According to SOGGA, KMg2Cd2As3 (11-20) (R-3m) (d_slab = 4.4 Å) has an electron affinity (EA) of 2.89 eV.

At the GGA-PBEsol level, a slab model of the (001) surface of gadolinium phosphide (approx. thickness 8 Å, La instead of the outermost Gd) shows a highest spin moment of any atom of 6.797 μ_B.

According to PET-OMat-S+D3(BJ) (machine-learned potential), RbKAuAs (110) (Ama2) (d_slab = 7.3 Å) has a surface energy of 0.57 J m⁻².

According to GGA-PBEsol, V9Cu (Cmmm) has a lowest ω_opt(Γ) (< 0 if imaginary) of 42.70 cm-1.

According to HSE, NiRhF6 (R-3) (remark: doubtful) has a calculated maximum bandgap in the neighbourhood of the Fermi energy of 2.013 eV.

According to HSE, Ca3Ag2Zn (101) (P4/mmm) (d_slab = 3.4 Å) (remark: doubtful: it includes the strain energy of another functional's geometry) has a surface energy of 0.76 J m⁻².

According to HSE, Hf3FeRh2 (101) (P4/mmm) (d_slab = 11.9 Å) (remark: doubtful: it includes the strain energy of another functional's geometry) has a surface energy of 2.38 J m⁻².

According to r²SCAN, ZrNb3CN3 (11-20) (P3m1) (d_slab = 4.6 Å) has a surface energy of 2.75 J m⁻².

At the HISS level, Sc4PdCu2Ga (R-3m) shows a calculated energy gap of 0.00 eV.

According to r²SCAN, Rh on the Mo site in D019 MoIr3 (substitution level 1/6) has a substitution energy E_sub of 1.72 eV.

According to GGA-PBEsol, B1 uranium arsenide (001) (d_slab = 8.5 Å) has a work function φ of 3.50 eV.

At the r2SCAN+D3(BJ) level, In2AlTeSe2 (Cm) shows an average electron effective mass of 0.16 m0.